Computed values

formula  symmetry  case  theory  remark  formation energy E_f of the defect with charge -2 for a Fermi level at the top of the valence band [eV]  formation energy E_f of the defect with charge -3 for a Fermi level at the top of the valence band [eV]
ferroelectric lithium metatantalate  R3c  Mn dopant on a Ta site, each chemical potential set to the energy per atom of the pure element  DFT-HSE06  a hybrid suits this metal reservoir poorly; not checked against measurements  11.14  14.67